First-principles data

InGaZnO4 (amorphous, low density, 5.53 g/cm³), In atom (bonded to 6 O at 2.10 to 2.28 Å), non-defective cell, melt-quench realization 8 | r2SCAN (remark: such values missed their lab check, which had only other elements; a learned potential made the glass) | ¹¹⁵In quadrupolar coupling constant C_Q -130 MHz | quadrupolar asymmetry 0.66